Simulation summary

According to mBEEF, PdTaNbTe6 (Cm) has a D(E) averaged from about 0.2 eV below to about 0.2 eV above E<sub>F</sub> of 0.257 states/eV per atom.

At the optB88-vdW level, L21 AlCo<sub>2</sub>Mn shows an incompressibility of 197 GPa.